DFT results

decomposition of the NO adsorbate to N and O adatoms on iridium (211) / harmonic transition-state theory on optB88-vdW//rev-vdW-DF2 (remark: the same calculation in rev-vdW-DF2 missed its lab check on barriers; a much lower path may exist; no saddle was found on the path) / log10 of the rate constant of the forward reaction in s⁻¹ at 200 °C: 0.6 / log10 of the rate constant of the forward reaction in s⁻¹ at 300 °C: 2.7 / log10 of the rate constant of the forward reaction in s⁻¹ at 400 °C: 4.1 / log10 of the reverse rate coefficient in s⁻¹ per surface site at 300 °C, for unit coverages of the reacting species: -8.5
splitting of surface-bound MoO₂N into surface-bound MoO₂ and one nitrogen adatom on the (001) face of beta-Mo₂N terminated by molybdenum and nitrogen / harmonic transition-state theory on rev-vdW-DF2 (remark: this method missed its lab check on barriers) / log10 of the rate constant of the forward reaction in s⁻¹ at 200 °C: 4.0 / log10 of the rate constant of the forward reaction in s⁻¹ at 300 °C: 5.6 / log10 of the rate constant of the forward reaction in s⁻¹ at 400 °C: 6.7 / log10 of the reverse rate coefficient in s⁻¹ per surface site at 300 °C, for unit coverages of the reacting species: 0.9
the reaction SiClF2* → SiClF* + F* on Mo/Si-terminated tetragonal MoSi2(110) / harmonic transition-state theory on r2SCAN+rVV10//rev-vdW-DF2 (remark: the same calculation in rev-vdW-DF2 missed its lab check on barriers) / log10 of the rate constant of the forward reaction in s⁻¹ at 200 °C: 3.3 / log10 of the rate constant of the forward reaction in s⁻¹ at 300 °C: 5.0 / log10 of the rate constant of the forward reaction in s⁻¹ at 400 °C: 6.1 / log10 of the reverse rate coefficient in s⁻¹ per surface site at 300 °C, for unit coverages of the reacting species: 11.6
elementary step NH₃* + F* → NH₂* + HF* on Al/Co-terminated CoAl(110) / harmonic transition-state theory on r2SCAN+rVV10//rev-vdW-DF2 (remark: the same calculation in rev-vdW-DF2 missed its lab check on barriers; a lower minimum lies just before the saddle; the slab's lower magnetic state isn't used) / base-10 logarithm of the per-site forward rate constant in s⁻¹ at 200 °C and unit coverages: -0.9 / base-10 logarithm of the per-site forward rate constant in s⁻¹ at 300 °C and unit coverages: 1.4 / base-10 logarithm of the per-site forward rate constant in s⁻¹ at 400 °C and unit coverages: 2.9
reaction O2* → 2 O* on Ru(0001) precovered with 1.3 dmbd per nm², 1.59 nm² cell, dmbd: 2,3-dimethylbutadiene / harmonic transition-state theory on rev-vdW-DF2 (remark: this method missed its lab check on clean surfaces' barriers; an adsorbed state may be short-lived) / log10 of the rate constant of the forward reaction in s⁻¹ at 200 °C: 13.0 / log10 of the rate constant of the forward reaction in s⁻¹ at 300 °C: 13.0 / log10 of the rate constant of the forward reaction in s⁻¹ at 400 °C: 13.0
the reaction SiF3CH3* → CH3* + SiF3* on Si-terminated Mo3Si(110) / harmonic transition-state theory on RPBE//rev-vdW-DF2 (remark: DFT didn't follow the whole path; the reactant is unbound in this method, so this means little) / log10 of the rate constant of the forward reaction in s⁻¹ at 200 °C: -4.5 / log10 of the rate constant of the forward reaction in s⁻¹ at 300 °C: -1.8 / log10 of the rate constant of the forward reaction in s⁻¹ at 400 °C: 0.1
reaction RhCp(CO)2* → Rh(cyclo[CCHCHCHCH])(CO)2* + H* on Rh(211) / harmonic transition-state theory on RPBE//rev-vdW-DF2 (remark: a bond is so stretched that an adsorbate may be little more than its pieces; the barrier may be too low, as DFT didn't follow the whole path; it probably has a faster way to split) / log10 of the rate constant of the forward reaction in s⁻¹ at 200 °C: 7.6 / log10 of the rate constant of the forward reaction in s⁻¹ at 300 °C: 8.6 / log10 of the rate constant of the forward reaction in s⁻¹ at 400 °C: 9.3
dissociation of adsorbed SiH₂F into adsorbed SiH₂ and F on the Ni/Si-terminated NiSi(111) surface / harmonic transition-state theory on rev-vdW-DF2 (remark: this method missed its lab check on barriers) / log10 of the rate constant of the forward reaction in s⁻¹ at 200 °C: 6.7 / log10 of the rate constant of the forward reaction in s⁻¹ at 300 °C: 7.7 / log10 of the rate constant of the forward reaction in s⁻¹ at 400 °C: 8.4 / log10 of the reverse rate coefficient in s⁻¹ per surface site at 300 °C, for unit coverages of the reacting species: 3.8
reaction Ti(CH3)2Cp2* → Ti(cyclo[CCHCHCHCH])(CH3)2(Cp)* + H* on Si-terminated C54-TiSi2(111) precovered with 17.6 Ti per nm², 1.82 nm² cell / harmonic transition-state theory on RPBE//rev-vdW-DF2 (remark: the program warned about an electronic state; it may split as it lands; the barrier may be too low, as DFT didn't follow the whole path; may be too fast, as any rise to the separated fragments isn't counted) / log10 of the rate constant of the forward reaction in s⁻¹ at 200 °C: 12.8 / log10 of the rate constant of the forward reaction in s⁻¹ at 300 °C: 12.9 / log10 of the rate constant of the forward reaction in s⁻¹ at 400 °C: 13.0
NO* → N* + O* on Co/Si-terminated CoSi₂(110) / harmonic transition-state theory on RPBE//rev-vdW-DF2 / log10 of the rate constant of the forward reaction in s⁻¹ at 200 °C: 5.6 / log10 of the rate constant of the forward reaction in s⁻¹ at 300 °C: 6.7 / log10 of the rate constant of the forward reaction in s⁻¹ at 400 °C: 7.5 / log10 of the reverse rate coefficient in s⁻¹ per surface site at 300 °C, for unit coverages of the reacting species: -13.2
RhI₂* ⟶ RhI* + I* at the Si-terminated (011) facet of RhSi (MnP structure type, lattice constants b < a < c) / harmonic transition-state theory on rev-vdW-DF2 (remark: this method missed its lab check on barriers) / log10 of the rate constant of the forward reaction in s⁻¹ at 200 °C: 8.2 / log10 of the rate constant of the forward reaction in s⁻¹ at 300 °C: 9.0 / log10 of the rate constant of the forward reaction in s⁻¹ at 400 °C: 9.5 / log10 of the reverse rate coefficient in s⁻¹ per surface site at 300 °C, for unit coverages of the reacting species: 11.4
reaction Ta((CH3)3CN)(N(CH3)2)(NH3)* → Ta((CH3)3CN)(N(CH3)2)* + NH3* on N-terminated ε-TaN(10-11) / harmonic transition-state theory on rev-vdW-DF2 (remark: this method missed its lab check on barriers) / log10 of the rate constant of the forward reaction in s⁻¹ at 200 °C: 5.7 / log10 of the rate constant of the forward reaction in s⁻¹ at 300 °C: 7.2 / log10 of the rate constant of the forward reaction in s⁻¹ at 400 °C: 8.3 / log10 of the reverse rate coefficient in s⁻¹ per surface site at 300 °C, for unit coverages of the reacting species: 2.9
MoOBr* dissociation to MoO* + Br* at the (110) surface of molybdenum / harmonic transition-state theory on RPBE//rev-vdW-DF2 / log10 of the rate constant of the forward reaction in s⁻¹ at 200 °C: 8.9 / log10 of the rate constant of the forward reaction in s⁻¹ at 300 °C: 9.6 / log10 of the rate constant of the forward reaction in s⁻¹ at 400 °C: 10.0 / log10 of the reverse rate coefficient in s⁻¹ per surface site at 300 °C, for unit coverages of the reacting species: 11.3
scission of surface-bound CH₂CNCH₂ into surface-bound CH₂N and CH₂C on the Al termination of θ-CuAl₂(001) / harmonic transition-state theory on r2SCAN+rVV10//rev-vdW-DF2 (remark: the same calculation in rev-vdW-DF2 missed its lab check on barriers; the surface itself rearranges; the barrier may be too low, as DFT didn't follow the whole path) / log10 of the rate constant of the forward reaction in s⁻¹ at 200 °C: 0.1 / log10 of the rate constant of the forward reaction in s⁻¹ at 300 °C: 2.7 / log10 of the rate constant of the forward reaction in s⁻¹ at 400 °C: 4.5
surface reaction AlH_ad → Al_ad + H_ad on the Al termination of RuAl(100) / harmonic transition-state theory on rev-vdW-DF2 (remark: this method missed its lab check on barriers) / log10 of the rate constant of the forward reaction in s⁻¹ at 200 °C: 5.4 / log10 of the rate constant of the forward reaction in s⁻¹ at 300 °C: 6.7 / log10 of the rate constant of the forward reaction in s⁻¹ at 400 °C: 7.6 / log10 of the reverse rate coefficient in s⁻¹ per surface site at 300 °C, for unit coverages of the reacting species: 9.7
HCOO* dissociation to HCO* + O* at the (111) surface of copper / harmonic transition-state theory on optB88-vdW//rev-vdW-DF2 (remark: the same calculation in rev-vdW-DF2 missed its lab check on barriers) / log10 of the rate constant of the forward reaction in s⁻¹ at 200 °C: -8.2 / log10 of the rate constant of the forward reaction in s⁻¹ at 300 °C: -4.6 / log10 of the rate constant of the forward reaction in s⁻¹ at 400 °C: -2.1 / log10 of the reverse rate coefficient in s⁻¹ per surface site at 300 °C, for unit coverages of the reacting species: 10.6
SiHCl₃_ads → SiCl₃_ads + H_ads step on the Ru/Si-terminated surface of CsCl-type RuSi(110) / harmonic transition-state theory on rev-vdW-DF2 (remark: this method missed its lab check on barriers; the path may rise further; it probably has a faster way to split; only an estimate, as no saddle converged) / log10 of the rate constant of the forward reaction in s⁻¹ at 200 °C: 11.9 / log10 of the rate constant of the forward reaction in s⁻¹ at 300 °C: 11.9 / log10 of the rate constant of the forward reaction in s⁻¹ at 400 °C: 12.0 / log10 of the reverse rate coefficient in s⁻¹ per surface site at 300 °C, for unit coverages of the reacting species: 0.6 / log10 γ at 300 °C, γ = reaction probability per gas-surface collision: -1.1
the reaction CH3CH* → CH3C* + H* on N/Ti-terminated TiN(100) / harmonic transition-state theory on RPBE//rev-vdW-DF2 / log10 of the rate constant of the forward reaction in s⁻¹ at 200 °C: 3.7 / log10 of the rate constant of the forward reaction in s⁻¹ at 300 °C: 5.4 / log10 of the rate constant of the forward reaction in s⁻¹ at 400 °C: 6.6 / log10 of the reverse rate coefficient in s⁻¹ per surface site at 300 °C, for unit coverages of the reacting species: 10.1
reaction chain-C6* → CCCC* + C2* on Si-terminated PtSi(011) (axes b < a < c), chain-C6: a chain of bare carbon atoms / harmonic transition-state theory on RPBE//rev-vdW-DF2 / log10 of the rate constant of the forward reaction in s⁻¹ at 200 °C: -12.1 / log10 of the rate constant of the forward reaction in s⁻¹ at 300 °C: -7.8 / log10 of the rate constant of the forward reaction in s⁻¹ at 400 °C: -4.7 / log10 of the reverse rate coefficient in s⁻¹ per surface site at 300 °C, for unit coverages of the reacting species: 2.6
AlH₂(CH₃)(ads) → AlH(CH₃)(ads) + H(ads) on Al-terminated γ-TiAl(110) / harmonic transition-state theory on RPBE//rev-vdW-DF2 / log10 of the rate constant of the forward reaction in s⁻¹ at 200 °C: 12.3 / log10 of the rate constant of the forward reaction in s⁻¹ at 300 °C: 12.3 / log10 of the rate constant of the forward reaction in s⁻¹ at 400 °C: 12.3 / log10 of the reverse rate coefficient in s⁻¹ per surface site at 300 °C, for unit coverages of the reacting species: 8.8 / log10 γ at 300 °C, γ = reaction probability per gas-surface collision: 0.0
step Al(acac)Cl_ads → Al(acac)_ads + Cl_ads on the Al/Rh-terminated RhAl(110) slab, acac: acetylacetonate / harmonic transition-state theory on optB88-vdW//rev-vdW-DF2 (remark: the same calculation in rev-vdW-DF2 missed its lab check on barriers) / log10 of the rate constant of the forward reaction in s⁻¹ at 200 °C: 9.7 / log10 of the rate constant of the forward reaction in s⁻¹ at 300 °C: 10.7 / log10 of the rate constant of the forward reaction in s⁻¹ at 400 °C: 11.4 / log10 of the reverse rate coefficient in s⁻¹ per surface site at 300 °C, for unit coverages of the reacting species: 10.6